DFT results

HSE06 predicts that C_Si near the nitrided SiO2/4H-SiC(11-20) interface (interface 1, 3.7 Å deep in SiC (4H polytype), site with C coordination number 4) (remark: one site in one model; this method missed its lab check) has an isotropic C-13 hyperfine coupling of the atom with the most spin (charge state +1) of 67.5 MHz.